Computed values

## diffusion of C along the (11-21)[1-100] symmetric tilt GB in hcp Ru
r²SCAN results
remark: this method missed its lab check
segregation energy from its most stable site in bulk Ru (negative if bound): -0.34 eV

## Ti diffusion along the coincidence interface of Ru(0001) with Si-terminated 3C-SiC(111), 4:3 lattice match, 30° rotation, strains of 1.4% and 1.4% in SiC
RPBE results
remark: the same calculation in r2SCAN missed its lab check; an idealized interface
segregation energy from its most stable site in bulk Ru (negative if bound): -0.89 eV

## H diffusion along the coincidence interface of Ru(0001) with N-terminated WC-type TaN(0001), 16:13 lattice match, 13.9° rotation, strains of 2.2% and 2.2% in TaN
r²SCAN results
remark: this method missed its lab check; an idealized interface
segregation energy from its most stable site in bulk Ru (negative if bound): 0.03 eV